Computed values

With r²SCAN, we obtain for SD-Li2PO2N a static dielectric constant of 6.3.